Relaxed structures from a DFT study of these cases:
- octylphosphonic acid adsorbed on amorphous HfO2 with 6.7 OH per nm²
- the reaction OctPO3H2 → C8H18O3P* + H* (by O-H scission; OctPO3H2 = octylphosphonic acid) on amorphous HfO2 with 6.7 OH per nm²
- the reaction OH* + OctPO3H2 → C8H18O3P* + H2O (with further changes of bonds; OctPO3H2 = octylphosphonic acid) on amorphous HfO2 with 6.7 OH per nm²

They can include metastable forms and reference structures, such as a clean host or a free molecule. Learned potentials proposed many of the starting structures, and made any amorphous part.

A slab (C8H47Hf56O129P), relaxed in r2SCAN+rVV10 with the first 98 atoms held:
241
Lattice="15.2472 0 0 -0.319 15.6743 0 0 0 35" pbc="T T F"
H 7.604 2.005 6
H -0.179 9.842 6
O 8.225 2.324 6.655
O 0.442 10.161 6.655
H 1.45 0.731 7.021
H 4.524 0.804 7.006
H 8.914 8.568 7.021
H 11.988 8.641 7.006
O 8.821 7.727 7.479
O 1.038 15.564 7.479
O 3.826 1.022 7.627
O 11.291 8.86 7.627
H 10.919 1.131 7.691
H 3.136 8.968 7.691
O 7.547 5.319 7.87
O -0.236 13.156 7.87
O 5.129 7.232 8.066
O 12.593 15.069 8.066
Hf 7.816 3.453 8.209
H 10.625 4.383 8.22
Hf 0.032 11.29 8.209
H 2.842 12.22 8.22
O 5.897 3.012 8.3
O 10.089 3.586 8.312
O 13.361 10.85 8.3
O 2.306 11.423 8.312
O 10.721 0.922 8.61
Hf 7.031 7.106 8.558
O 2.938 8.759 8.61
Hf 14.495 14.944 8.558
O 2.511 3.734 8.75
O 9.975 11.571 8.75
O 11.856 6.194 8.916
Hf 10.344 7.409 8.914
O 4.073 14.031 8.916
Hf 2.561 15.247 8.914
Hf 4.123 2.649 8.981
H 1.353 7.215 8.958
Hf 11.587 10.486 8.981
H 8.817 15.052 8.958
O 14.827 1.235 9.287
O 7.044 9.072 9.287
O 0.89 6.638 9.578
O 8.354 14.475 9.578
O 14.596 4.25 9.751
Hf 4.214 7.455 9.782
O 6.813 12.088 9.751
Hf 11.678 15.292 9.782
O 8.764 6.704 9.932
O 0.981 14.541 9.932
Hf 10.463 2.474 10.042
Hf 2.68 10.312 10.042
O 3.262 1.059 10.13
O 8.433 2.797 10.117
Hf 1.417 4.688 10.109
O 10.726 8.896 10.13
O 0.65 10.634 10.117
Hf 8.881 12.526 10.109
Hf 13.088 5.505 10.356
O 3.423 5.713 10.39
O 6.07 6.754 10.431
Hf 5.305 13.342 10.356
O 10.887 13.55 10.39
O 13.534 14.591 10.431
O 11.571 4.074 10.567
O 3.788 11.911 10.567
O 12.37 1.489 10.836
Hf 14.381 2.308 10.78
O 4.586 9.326 10.836
Hf 6.598 10.145 10.78
O 4.514 3.097 10.872
O 11.978 10.934 10.872
O 10.217 0.44 10.973
O 13.995 7.212 10.951
O 2.434 8.277 10.973
O 6.212 15.049 10.951
O 1.076 2.909 11.216
O 8.54 10.746 11.216
O 6.831 4.718 11.661
Hf 7.788 6.702 11.7
Hf 0.68 7.495 11.69
O 14.295 12.555 11.661
Hf 0.005 14.54 11.7
Hf 8.144 15.332 11.69
Hf 4.758 4.939 11.828
Hf 12.222 12.776 11.828
Hf 2.804 2.056 11.92
Hf 10.268 9.893 11.92
O 0.854 5.526 11.956
O 8.318 13.363 11.956
O 11.955 6.266 12.061
O 4.172 14.104 12.061
O 10.081 2.694 12.168
Hf 8.046 3.218 12.179
O 13.575 4.257 12.203
O 2.298 10.531 12.168
Hf 0.263 11.055 12.179
O 5.792 12.094 12.203
O 1.738 0.353 12.335
O 14.601 0.889 12.263
O 7.277 1.346 12.332
O 9.198 8.182 12.334
O 6.807 8.723 12.267
O 14.745 9.183 12.328
O 1.409 13.025 12.547
O 3.051 4.076 12.603
Hf 11.323 4.381 12.632
O 9.184 5.185 12.554
O 10.505 11.92 12.589
Hf 3.53 12.227 12.632
Hf 3.595 8.726 12.74
Hf 5.357 15.654 12.744
Hf 11.347 0.868 12.77
O 4.587 6.858 12.794
Hf 13.144 7.799 12.773
O 12.061 14.713 12.776
O 4.187 1.215 13.164
O 11.683 9.082 13.153
O 9.626 0.02 13.493
O 12.131 2.608 13.494
O 1.853 7.912 13.468
O 4.35 10.458 13.487
Hf 14.965 4.735 13.604
O 14.563 6.739 13.601
Hf 7.164 12.581 13.627
O 6.713 14.573 13.641
O 7.343 6.653 13.73
O 14.817 14.5 13.723
O 5.156 4.554 13.917
O 12.624 12.388 13.893
Hf 0.576 0.934 13.99
Hf 8.039 8.768 13.988
O 14.939 2.773 14.25
O 7.885 3.55 14.243
O 9.647 10.106 14.224
O 0.106 11.409 14.244
O 2.187 2.284 14.259
O 7.148 10.606 14.255
O 10.699 4.808 14.52
O 2.92 12.66 14.523
Hf 3.085 4.217 14.591
Hf 10.528 12.067 14.573
Hf 12.944 14.536 14.729
O 1.396 5.28 14.803
Hf 8.746 5.51 14.752
Hf 5.475 6.682 14.753
O 4.039 8.374 14.83
O 8.834 13.122 14.802
Hf 0.955 13.345 14.75
O 11.83 0.525 14.868
H 15.012 7.155 14.918
H 7.198 15.057 14.934
O 5.876 1.362 15.008
O 13.412 9.24 15.002
Hf 13.142 2.325 15.136
O 13.431 4.516 15.073
O 9.447 7.576 15.061
Hf 5.352 10.14 15.135
O 5.614 12.315 15.11
O 1.658 15.42 15.065
Hf 3.652 1.033 15.177
Hf 11.136 8.867 15.151
O 12.256 7.094 15.268
O 14.262 0.59 15.393
Hf 6.195 3.409 15.366
Hf 2.198 7.297 15.372
O 6.473 8.41 15.396
Hf 13.642 11.27 15.357
O 4.407 14.911 15.444
O 11.223 13.782 15.537
Hf 9.653 15.137 15.485
O 3.738 5.949 15.626
O 4.122 3.046 15.847
O 0.134 7.412 15.839
O 11.566 10.874 15.809
O 6.809 5.346 15.863
O 14.274 13.21 15.853
O 7.552 15.304 15.868
Hf 11.89 5.283 16.068
Hf 4.065 13.041 16.126
O 9.904 1.366 16.487
H 9.017 1.752 16.509
H 11.146 2.62 16.737
O 11.981 3.147 16.667
O 9.777 5.303 16.697
O 4.169 10.893 16.692
O 1.956 13.1 16.7
Hf 6.169 0.246 16.781
Hf 13.734 8.172 16.787
O 2.321 8.558 16.936
H 3.443 10.285 16.943
O 6.882 2.343 17.065
O 11.669 8.703 17.234
O 14.117 10.293 17.161
O 4.166 0.901 17.283
H 9.389 5.754 17.452
H 1.547 8.621 17.516
H 1.529 13.439 17.492
O 9.575 14.425 17.517
O 13.009 6.249 17.597
H 11.603 9.59 17.608
O 5.26 13.953 17.623
H 4.105 1.784 17.663
H 10.288 1.133 17.918
H 7.1 2.556 17.977
H 14.584 10.474 17.981
H 12.189 13.592 18.125
H 14.614 12.625 18.33
H 5.857 13.565 18.267
H 13.245 5.994 18.489
O 14.86 8.264 18.478
H 1.526 11.093 18.587
O 6.79 0.398 18.79
O 10.529 0.773 18.862
P 9.736 14.96 18.921
H -0.09 7.487 18.955
H 3.674 9.601 19.019
C 12.309 13.897 19.17
H 12.799 14.876 19.16
H 6.098 0.11 19.393
C 14.61 12.759 19.418
H 7.634 15.388 19.358
H -0.107 13.701 19.609
C 1.515 11.348 19.655
H 12.69 11.892 19.818
H 2.112 12.266 19.752
C 10.936 14.014 19.838
O 8.433 14.846 19.758
C 13.17 12.876 19.907
H 14.754 10.684 20.003
H 10.49 13.022 19.964
C 3.614 9.951 20.051
H 4.226 10.853 20.134
C 0.087 11.611 20.118
H 1.573 9.32 20.329
C 2.173 10.228 20.453
H 4.062 9.185 20.686
H 11.018 14.452 20.837
H 13.175 13.11 20.979
H 0.096 11.808 21.198
H 2.128 10.483 21.519

A slab (C8H47Hf56O129P), relaxed in r2SCAN+rVV10 with the first 98 atoms held:
241
Lattice="15.2472 0 0 -0.319 15.6743 0 0 0 35" pbc="T T F"
H 7.604 2.005 6
H -0.179 9.842 6
O 8.225 2.324 6.655
O 0.442 10.161 6.655
H 1.45 0.731 7.021
H 4.524 0.804 7.006
H 8.914 8.568 7.021
H 11.988 8.641 7.006
O 8.821 7.727 7.479
O 1.038 15.564 7.479
O 3.826 1.022 7.627
O 11.291 8.86 7.627
H 10.919 1.131 7.691
H 3.136 8.968 7.691
O 7.547 5.319 7.87
O -0.236 13.156 7.87
O 5.129 7.232 8.066
O 12.593 15.069 8.066
Hf 7.816 3.453 8.209
H 10.625 4.383 8.22
Hf 0.032 11.29 8.209
H 2.842 12.22 8.22
O 5.897 3.012 8.3
O 10.089 3.586 8.312
O 13.361 10.85 8.3
O 2.306 11.423 8.312
O 10.721 0.922 8.61
Hf 7.031 7.106 8.558
O 2.938 8.759 8.61
Hf 14.495 14.944 8.558
O 2.511 3.734 8.75
O 9.975 11.571 8.75
O 11.856 6.194 8.916
Hf 10.344 7.409 8.914
O 4.073 14.031 8.916
Hf 2.561 15.247 8.914
Hf 4.123 2.649 8.981
H 1.353 7.215 8.958
Hf 11.587 10.486 8.981
H 8.817 15.052 8.958
O 14.827 1.235 9.287
O 7.044 9.072 9.287
O 0.89 6.638 9.578
O 8.354 14.475 9.578
O 14.596 4.25 9.751
Hf 4.214 7.455 9.782
O 6.813 12.088 9.751
Hf 11.678 15.292 9.782
O 8.764 6.704 9.932
O 0.981 14.541 9.932
Hf 10.463 2.474 10.042
Hf 2.68 10.312 10.042
O 3.262 1.059 10.13
O 8.433 2.797 10.117
Hf 1.417 4.688 10.109
O 10.726 8.896 10.13
O 0.65 10.634 10.117
Hf 8.881 12.526 10.109
Hf 13.088 5.505 10.356
O 3.423 5.713 10.39
O 6.07 6.754 10.431
Hf 5.305 13.342 10.356
O 10.887 13.55 10.39
O 13.534 14.591 10.431
O 11.571 4.074 10.567
O 3.788 11.911 10.567
O 12.37 1.489 10.836
Hf 14.381 2.308 10.78
O 4.586 9.326 10.836
Hf 6.598 10.145 10.78
O 4.514 3.097 10.872
O 11.978 10.934 10.872
O 10.217 0.44 10.973
O 13.995 7.212 10.951
O 2.434 8.277 10.973
O 6.212 15.049 10.951
O 1.076 2.909 11.216
O 8.54 10.746 11.216
O 6.831 4.718 11.661
Hf 7.788 6.702 11.7
Hf 0.68 7.495 11.69
O 14.295 12.555 11.661
Hf 0.005 14.54 11.7
Hf 8.144 15.332 11.69
Hf 4.758 4.939 11.828
Hf 12.222 12.776 11.828
Hf 2.804 2.056 11.92
Hf 10.268 9.893 11.92
O 0.854 5.526 11.956
O 8.318 13.363 11.956
O 11.955 6.266 12.061
O 4.172 14.104 12.061
O 10.081 2.694 12.168
Hf 8.046 3.218 12.179
O 13.575 4.257 12.203
O 2.298 10.531 12.168
Hf 0.263 11.055 12.179
O 5.792 12.094 12.203
O 1.726 0.349 12.338
O 14.587 0.897 12.269
O 7.28 1.343 12.331
O 9.201 8.188 12.337
O 6.811 8.734 12.272
O 14.742 9.188 12.327
O 9.18 5.179 12.538
O 1.407 13.033 12.547
O 3.045 4.08 12.589
Hf 11.324 4.387 12.631
O 10.508 11.918 12.589
Hf 3.519 12.231 12.634
Hf 3.599 8.727 12.743
Hf 11.357 0.884 12.76
O 4.592 6.865 12.789
Hf 13.142 7.801 12.773
O 12.047 14.708 12.821
Hf 5.361 15.643 12.774
O 4.201 1.23 13.151
O 11.685 9.089 13.164
O 9.628 0.039 13.454
O 12.12 2.608 13.521
O 1.856 7.915 13.467
O 4.353 10.466 13.491
Hf 14.947 4.738 13.619
O 14.56 6.74 13.598
Hf 7.156 12.569 13.599
O 6.77 14.577 13.618
O 7.352 6.664 13.733
O 14.803 14.502 13.728
O 5.147 4.565 13.91
O 12.623 12.376 13.904
Hf 0.559 0.94 13.987
Hf 8.043 8.765 13.998
O 2.174 2.278 14.217
O 9.656 10.107 14.235
O 0.114 11.418 14.245
O 14.919 2.771 14.293
O 7.896 3.559 14.254
O 7.16 10.613 14.264
O 10.72 4.875 14.486
O 2.914 12.657 14.526
Hf 3.077 4.218 14.574
Hf 10.568 12.009 14.572
O 1.385 5.272 14.801
Hf 8.746 5.501 14.766
Hf 5.482 6.681 14.754
O 4.045 8.38 14.831
O 8.879 13.118 14.798
Hf 0.96 13.355 14.756
Hf 12.948 14.516 14.764
O 11.729 0.535 14.914
H 15.022 7.161 14.91
H 7.267 15.162 14.86
O 5.932 1.382 14.969
O 13.444 9.239 15.001
Hf 3.656 1.024 15.149
O 13.382 4.514 15.052
O 9.46 7.576 15.07
Hf 5.355 10.152 15.142
O 5.629 12.341 15.082
O 1.642 15.432 15.072
Hf 13.122 2.344 15.175
Hf 11.145 8.844 15.17
O 12.272 7.101 15.276
O 4.449 14.928 15.286
O 14.213 0.588 15.389
Hf 6.184 3.417 15.374
Hf 2.208 7.298 15.374
O 6.475 8.42 15.399
Hf 13.666 11.25 15.372
Hf 9.66 15.007 15.354
O 3.738 5.944 15.616
O 11.234 13.72 15.626
O 4.102 3.021 15.804
O 6.805 5.356 15.85
O 0.149 7.41 15.83
O 11.594 10.85 15.821
O 7.648 15.405 15.784
O 14.275 13.218 15.857
Hf 11.857 5.302 16.088
Hf 4.1 13.115 16.09
O 9.785 5.251 16.691
O 4.191 10.948 16.689
O 1.991 13.16 16.704
Hf 6.254 0.353 16.767
O 12.125 3.213 16.798
Hf 13.763 8.169 16.795
O 2.333 8.543 16.938
H 8.524 9.979 16.963
H 3.467 10.354 16.971
H 7.827 12.359 17.124
O 4.215 0.877 17.238
O 6.619 2.433 17.174
O 11.71 8.696 17.236
O 14.155 10.3 17.168
H 11.543 2.765 17.447
H 9.332 4.73 17.394
O 9.815 15.463 17.396
H 1.565 8.604 17.527
H 1.608 13.614 17.459
H 4.157 1.766 17.608
O 13.045 6.255 17.584
H 11.612 9.567 17.637
O 5.239 14.098 17.572
H 7.313 2.817 17.775
H 6.534 11.353 17.789
H 10.512 14.923 17.784
C 7.576 11.662 17.927
C 8.498 10.45 17.957
H 14.638 10.474 17.98
H 9.199 7.792 18.108
H 10.329 1.087 18.169
H 9.525 10.777 18.166
H 8.033 15.402 18.154
O 7.503 0.121 18.425
O 8.621 3.561 18.434
H 5.729 13.838 18.356
H 13.252 6.011 18.487
O 14.895 8.261 18.473
O 10.575 1.943 18.684
H 7.084 9.016 18.701
H 7.624 12.202 18.878
H -0.048 7.495 18.961
C 8.073 9.403 18.981
C 9.059 8.25 19.094
H 9.877 5.7 19.154
H 7.955 0.968 19.378
P 9.363 2.685 19.405
H 10.042 8.644 19.383
H 7.698 6.724 19.763
H 7.95 9.883 19.959
O 8.465 1.629 20.083
C 8.649 7.166 20.083
C 9.699 6.066 20.168
H 11.146 3.893 20.425
H 10.651 6.491 20.51
C 10.128 3.629 20.729
H 8.252 4.681 20.965
C 9.32 4.892 21.069
H 8.476 7.604 21.074
H 10.215 2.949 21.579
H 9.482 5.156 22.117

A slab (C8H47Hf56O129P), relaxed in r2SCAN+rVV10 with the first 98 atoms held:
241
Lattice="15.2472 0 0 -0.319 15.6743 0 0 0 35" pbc="T T F"
H 7.604 2.005 6
H -0.179 9.842 6
O 8.225 2.324 6.655
O 0.442 10.161 6.655
H 1.45 0.731 7.021
H 4.524 0.804 7.006
H 8.914 8.568 7.021
H 11.988 8.641 7.006
O 8.821 7.727 7.479
O 1.038 15.564 7.479
O 3.826 1.022 7.627
O 11.291 8.86 7.627
H 10.919 1.131 7.691
H 3.136 8.968 7.691
O 7.547 5.319 7.87
O -0.236 13.156 7.87
O 5.129 7.232 8.066
O 12.593 15.069 8.066
Hf 7.816 3.453 8.209
H 10.625 4.383 8.22
Hf 0.032 11.29 8.209
H 2.842 12.22 8.22
O 5.897 3.012 8.3
O 10.089 3.586 8.312
O 13.361 10.85 8.3
O 2.306 11.423 8.312
O 10.721 0.922 8.61
Hf 7.031 7.106 8.558
O 2.938 8.759 8.61
Hf 14.495 14.944 8.558
O 2.511 3.734 8.75
O 9.975 11.571 8.75
O 11.856 6.194 8.916
Hf 10.344 7.409 8.914
O 4.073 14.031 8.916
Hf 2.561 15.247 8.914
Hf 4.123 2.649 8.981
H 1.353 7.215 8.958
Hf 11.587 10.486 8.981
H 8.817 15.052 8.958
O 14.827 1.235 9.287
O 7.044 9.072 9.287
O 0.89 6.638 9.578
O 8.354 14.475 9.578
O 14.596 4.25 9.751
Hf 4.214 7.455 9.782
O 6.813 12.088 9.751
Hf 11.678 15.292 9.782
O 8.764 6.704 9.932
O 0.981 14.541 9.932
Hf 10.463 2.474 10.042
Hf 2.68 10.312 10.042
O 3.262 1.059 10.13
O 8.433 2.797 10.117
Hf 1.417 4.688 10.109
O 10.726 8.896 10.13
O 0.65 10.634 10.117
Hf 8.881 12.526 10.109
Hf 13.088 5.505 10.356
O 3.423 5.713 10.39
O 6.07 6.754 10.431
Hf 5.305 13.342 10.356
O 10.887 13.55 10.39
O 13.534 14.591 10.431
O 11.571 4.074 10.567
O 3.788 11.911 10.567
O 12.37 1.489 10.836
Hf 14.381 2.308 10.78
O 4.586 9.326 10.836
Hf 6.598 10.145 10.78
O 4.514 3.097 10.872
O 11.978 10.934 10.872
O 10.217 0.44 10.973
O 13.995 7.212 10.951
O 2.434 8.277 10.973
O 6.212 15.049 10.951
O 1.076 2.909 11.216
O 8.54 10.746 11.216
O 6.831 4.718 11.661
Hf 7.788 6.702 11.7
Hf 0.68 7.495 11.69
O 14.295 12.555 11.661
Hf 0.005 14.54 11.7
Hf 8.144 15.332 11.69
Hf 4.758 4.939 11.828
Hf 12.222 12.776 11.828
Hf 2.804 2.056 11.92
Hf 10.268 9.893 11.92
O 0.854 5.526 11.956
O 8.318 13.363 11.956
O 11.955 6.266 12.061
O 4.172 14.104 12.061
O 10.081 2.694 12.168
Hf 8.046 3.218 12.179
O 13.575 4.257 12.203
O 2.298 10.531 12.168
Hf 0.263 11.055 12.179
O 5.792 12.094 12.203
O 14.608 0.889 12.245
O 1.742 0.349 12.338
O 7.281 1.341 12.336
O 9.215 8.185 12.345
O 6.815 8.735 12.265
O 14.758 9.189 12.344
O 9.149 5.187 12.533
O 1.419 13.027 12.544
O 3.05 4.08 12.597
Hf 11.371 4.346 12.645
O 10.508 11.933 12.587
Hf 3.513 12.231 12.627
Hf 3.599 8.731 12.739
Hf 11.373 0.913 12.789
O 4.593 6.865 12.792
Hf 13.119 7.759 12.82
O 12.044 14.722 12.818
Hf 5.356 15.647 12.752
O 11.758 9.186 13.148
O 4.208 1.233 13.17
O 9.628 0.035 13.465
O 1.872 7.915 13.472
O 4.349 10.471 13.494
O 12.14 2.605 13.582
Hf 14.967 4.737 13.615
O 14.62 6.755 13.599
Hf 7.158 12.57 13.598
O 6.741 14.569 13.615
O 7.341 6.677 13.73
O 14.807 14.481 13.713
O 5.152 4.562 13.918
O 12.613 12.389 13.916
Hf 0.553 0.948 13.979
Hf 8.034 8.78 13.989
O 2.185 2.284 14.231
O 9.654 10.118 14.193
O 14.931 2.787 14.309
O 7.881 3.565 14.253
O 7.155 10.618 14.268
O 0.106 11.439 14.255
O 10.669 4.862 14.46
O 2.935 12.679 14.519
Hf 3.078 4.214 14.582
Hf 10.561 12.02 14.572
Hf 8.728 5.51 14.726
Hf 0.963 13.362 14.742
Hf 12.926 14.523 14.746
O 1.398 5.279 14.809
Hf 5.475 6.693 14.753
O 4.05 8.383 14.831
O 8.87 13.118 14.786
O 12.22 7.119 14.904
H 15.031 7.15 14.924
H 7.231 15.077 14.87
O 11.709 0.517 14.957
O 5.931 1.391 15.014
O 13.419 4.569 15.066
O 9.434 7.632 15.073
Hf 11.141 8.855 15.1
O 13.511 9.275 15.081
Hf 5.35 10.154 15.142
O 5.638 12.336 15.111
O 1.646 15.439 15.075
Hf 3.656 1.032 15.171
O 14.206 0.555 15.276
Hf 13.179 2.381 15.327
Hf 9.651 15.034 15.344
Hf 6.183 3.434 15.377
Hf 2.22 7.303 15.374
O 6.473 8.428 15.401
Hf 13.657 11.297 15.383
O 4.454 14.931 15.363
O 3.745 5.948 15.625
O 11.205 13.728 15.638
O 4.108 3.032 15.829
O 11.572 10.826 15.821
O 7.614 15.324 15.794
O 6.803 5.369 15.859
O 0.162 7.402 15.853
O 14.273 13.242 15.871
Hf 11.858 5.425 15.974
Hf 4.092 13.099 16.099
O 11.709 3.373 16.506
O 9.775 5.479 16.669
O 4.198 10.935 16.706
O 1.98 13.127 16.679
Hf 6.252 0.316 16.775
Hf 13.87 8.282 16.836
O 2.354 8.569 16.932
H 3.473 10.331 16.97
O 6.689 2.424 17.162
O 11.731 8.5 17.16
O 14.117 10.411 17.236
O 9.95 0.146 17.341
O 4.216 0.876 17.269
H 11.406 2.912 17.308
H 9.408 6.098 17.306
O 13.915 2.172 17.375
O 13.199 6.294 17.443
H 1.583 13.545 17.447
H 1.602 8.623 17.544
H 4.145 1.761 17.646
H 13.932 5.687 17.606
O 5.256 14.061 17.624
H 11.536 9.297 17.668
H 9.065 0.263 17.806
H 10.668 0.666 17.823
H 13.136 14.956 17.896
H 7.175 2.623 17.966
H 14.585 10.636 18.044
H 0.255 15.655 18.193
O 7.526 0.329 18.42
H -0.246 13.265 18.436
H 5.702 13.648 18.364
O 11.704 1.585 18.547
O 15.034 8.415 18.487
P 13.215 1.541 18.56
C 13.436 15.518 18.788
H 1.458 11.632 18.877
H -0.045 7.646 19.035
H 2.128 14.111 19.134
H 7.175 15.35 19.121
C 14.924 15.313 19.06
H 3.149 9.828 19.215
H 5.559 10.472 19.217
H 3.805 12.278 19.204
C -0.017 13.844 19.341
H 12.839 15.12 19.617
C 1.764 12.095 19.824
C 1.42 13.582 19.789
H 0.305 0.254 19.91
O 13.74 2.342 19.851
C 3.246 11.817 20.03
C 5.084 10.077 20.119
C 3.585 10.333 20.084
H 14.547 13.471 20.113
H 5.31 9.01 20.169
H 13.033 2.437 20.497
H 1.18 11.602 20.609
H 1.579 14.024 20.779
H 3.597 12.312 20.945
H 3.107 9.887 20.964
H 5.549 10.558 20.984

A slab (C8H47Hf56O129P), relaxed in r2SCAN+rVV10 with the first 98 atoms held:
241
Lattice="15.2472 0 0 -0.319 15.6743 0 0 0 35" pbc="T T F"
H 7.604 2.005 6
H -0.179 9.842 6
O 8.225 2.324 6.655
O 0.442 10.161 6.655
H 1.45 0.731 7.021
H 4.524 0.804 7.006
H 8.914 8.568 7.021
H 11.988 8.641 7.006
O 8.821 7.727 7.479
O 1.038 15.564 7.479
O 3.826 1.022 7.627
O 11.291 8.86 7.627
H 10.919 1.131 7.691
H 3.136 8.968 7.691
O 7.547 5.319 7.87
O -0.236 13.156 7.87
O 5.129 7.232 8.066
O 12.593 15.069 8.066
Hf 7.816 3.453 8.209
H 10.625 4.383 8.22
Hf 0.032 11.29 8.209
H 2.842 12.22 8.22
O 5.897 3.012 8.3
O 10.089 3.586 8.312
O 13.361 10.85 8.3
O 2.306 11.423 8.312
O 10.721 0.922 8.61
Hf 7.031 7.106 8.558
O 2.938 8.759 8.61
Hf 14.495 14.944 8.558
O 2.511 3.734 8.75
O 9.975 11.571 8.75
O 11.856 6.194 8.916
Hf 10.344 7.409 8.914
O 4.073 14.031 8.916
Hf 2.561 15.247 8.914
Hf 4.123 2.649 8.981
H 1.353 7.215 8.958
Hf 11.587 10.486 8.981
H 8.817 15.052 8.958
O 14.827 1.235 9.287
O 7.044 9.072 9.287
O 0.89 6.638 9.578
O 8.354 14.475 9.578
O 14.596 4.25 9.751
Hf 4.214 7.455 9.782
O 6.813 12.088 9.751
Hf 11.678 15.292 9.782
O 8.764 6.704 9.932
O 0.981 14.541 9.932
Hf 10.463 2.474 10.042
Hf 2.68 10.312 10.042
O 3.262 1.059 10.13
O 8.433 2.797 10.117
Hf 1.417 4.688 10.109
O 10.726 8.896 10.13
O 0.65 10.634 10.117
Hf 8.881 12.526 10.109
Hf 13.088 5.505 10.356
O 3.423 5.713 10.39
O 6.07 6.754 10.431
Hf 5.305 13.342 10.356
O 10.887 13.55 10.39
O 13.534 14.591 10.431
O 11.571 4.074 10.567
O 3.788 11.911 10.567
O 12.37 1.489 10.836
Hf 14.381 2.308 10.78
O 4.586 9.326 10.836
Hf 6.598 10.145 10.78
O 4.514 3.097 10.872
O 11.978 10.934 10.872
O 10.217 0.44 10.973
O 13.995 7.212 10.951
O 2.434 8.277 10.973
O 6.212 15.049 10.951
O 1.076 2.909 11.216
O 8.54 10.746 11.216
O 6.831 4.718 11.661
Hf 7.788 6.702 11.7
Hf 0.68 7.495 11.69
O 14.295 12.555 11.661
Hf 0.005 14.54 11.7
Hf 8.144 15.332 11.69
Hf 4.758 4.939 11.828
Hf 12.222 12.776 11.828
Hf 2.804 2.056 11.92
Hf 10.268 9.893 11.92
O 0.854 5.526 11.956
O 8.318 13.363 11.956
O 11.955 6.266 12.061
O 4.172 14.104 12.061
O 10.081 2.694 12.168
Hf 8.046 3.218 12.179
O 13.575 4.257 12.203
O 2.298 10.531 12.168
Hf 0.263 11.055 12.179
O 5.792 12.094 12.203
O 1.73 0.353 12.338
O 14.586 0.9 12.267
O 7.278 1.349 12.329
O 9.209 8.183 12.337
O 6.815 8.704 12.251
O 14.743 9.181 12.333
O 9.192 5.188 12.55
O 1.382 13.025 12.54
O 3.049 4.08 12.595
Hf 11.307 4.391 12.635
O 10.508 11.916 12.59
Hf 3.559 12.206 12.647
Hf 11.373 0.892 12.743
O 4.585 6.863 12.789
Hf 13.145 7.803 12.765
Hf 3.61 8.755 12.765
O 12.042 14.702 12.789
Hf 5.354 15.637 12.768
O 4.212 1.246 13.164
O 11.68 9.08 13.162
O 9.626 0.077 13.466
O 12.133 2.626 13.492
O 1.864 7.926 13.479
Hf 14.95 4.732 13.611
O 14.544 6.732 13.609
O 4.346 10.469 13.557
Hf 7.153 12.559 13.624
O 6.757 14.567 13.605
O 7.347 6.657 13.725
O 14.792 14.507 13.724
O 5.149 4.565 13.921
O 12.607 12.402 13.915
Hf 0.565 0.941 13.99
Hf 8.04 8.767 13.968
O 2.179 2.283 14.23
O 7.883 3.571 14.246
O 9.643 10.113 14.231
O 7.122 10.579 14.219
O 0.096 11.409 14.248
O 14.925 2.773 14.273
O 10.69 4.798 14.533
O 2.897 12.715 14.493
Hf 3.072 4.205 14.58
Hf 10.535 12.051 14.572
Hf 5.456 6.657 14.732
Hf 0.945 13.361 14.737
Hf 12.924 14.528 14.748
O 11.805 0.542 14.836
O 1.387 5.276 14.796
Hf 8.731 5.502 14.758
O 8.841 13.098 14.807
H 15.006 7.146 14.926
O 4.081 8.362 14.857
H 7.212 14.978 14.916
O 5.95 1.392 15.013
O 13.41 9.23 15.015
Hf 13.123 2.317 15.148
O 13.405 4.499 15.094
O 9.437 7.596 15.076
O 5.602 12.351 15.072
O 1.64 15.44 15.072
Hf 3.664 1.022 15.166
Hf 11.136 8.856 15.159
O 12.239 7.084 15.304
Hf 5.392 10.167 15.266
O 4.441 14.935 15.303
O 14.237 0.582 15.389
Hf 6.186 3.412 15.382
Hf 2.2 7.289 15.373
O 6.514 8.356 15.449
Hf 13.649 11.265 15.367
Hf 9.646 15.129 15.369
O 3.73 5.934 15.628
O 11.187 13.78 15.622
O 4.109 3.024 15.822
O 0.132 7.4 15.845
O 11.563 10.862 15.813
O 7.586 15.228 15.838
O 6.816 5.367 15.859
O 14.253 13.214 15.856
Hf 11.869 5.275 16.089
Hf 4.062 13.106 16.079
O 3.957 10.982 16.588
O 11.976 3.114 16.712
O 9.763 5.335 16.71
O 1.947 13.18 16.689
Hf 6.261 0.305 16.796
Hf 13.735 8.159 16.799
H 3.201 10.392 16.774
O 10.084 0.697 16.938
H 7.099 8.178 16.857
O 2.303 8.547 16.933
H 11.246 2.529 16.996
O 6.595 10.609 17.106
O 6.673 2.441 17.166
O 14.112 10.296 17.17
O 4.201 0.842 17.253
O 11.676 8.702 17.251
H 9.374 5.828 17.438
H 1.55 13.656 17.423
H 9.32 0.734 17.536
H 1.53 8.597 17.516
H 9.522 10.158 17.53
O 13.016 6.234 17.609
H 11.652 9.587 17.634
O 5.262 14.031 17.589
H 4.131 1.708 17.671
H 14.675 15.151 17.719
H 14.548 1.966 17.82
O 7.397 8.32 17.832
H 8.739 12.497 17.899
H 12.648 0.232 18.016
H 7.138 2.615 17.988
H 14.578 10.487 17.988
H 11.162 11.879 17.962
H 12.865 13.465 18.026
P 7.327 9.841 18.163
H 5.839 13.54 18.179
H 10.481 14.295 18.254
H 0.919 1.552 18.393
H 13.344 5.912 18.449
C 8.982 10.426 18.445
O 7.394 0.407 18.477
O 14.857 8.264 18.484
C 15.1 1.435 18.603
C 9.168 11.918 18.727
C 14.374 15.643 18.651
C 12.875 15.439 18.847
C 10.655 12.238 18.865
C 12.489 13.967 18.926
H -0.123 7.507 19.008
C 10.987 13.715 19.033
H 7.244 15.351 19.074
H 9.413 9.809 19.242
H 14.883 1.94 19.548
H 14.916 15.143 19.463
H 5.711 9.767 19.587
O 6.65 9.987 19.592
H 8.625 12.202 19.636
H 11.07 11.665 19.705
H 12.863 0.29 19.753
H 13.004 13.496 19.774
H 10.606 14.089 19.991
